DFT results

RPBE ΔSCF on r²SCAN+rVV10 geometries gives a surface Ru atom (bonded to 9 Ru, and to O and C of the adsorbate; 1.2 Å below the adsorbate-free surface's top heavy atom; one of 3 alike) beside intact adsorbed tricarbonyl(2,3-dimethylbutadiene)ruthenium on (2×2)-O_hcp/Ru(0001) at θ_O = 0.25 (coverage 0.99 per nm²) (remark: its lab check passed, but had no case like this; at best metastable, as a reacted form is lower) a Ru 3d5/2 binding energy (referenced to the Fermi level, calibrated to one measured line) of 279.85 eV and a Ru 3d5/2 core-level shift with respect to the substrate line of -0.15 eV.
RPBE ΔSCF on r²SCAN+rVV10 geometries gives a surface Ru atom (bonded to 6 Al and 4 Ru, and to N of the adsorbate; 0.1 Å above the adsorbate-free surface's top heavy atom) beside intact adsorbed NH3 on bare RuAl(110) (coverage 1.00 per nm²) (remark: its lab check passed, but had no case like this; its calibration, in a metal, may not carry over) a Ru 3d5/2 binding energy (referenced to the Fermi level, calibrated to one measured line) of 278.90 eV.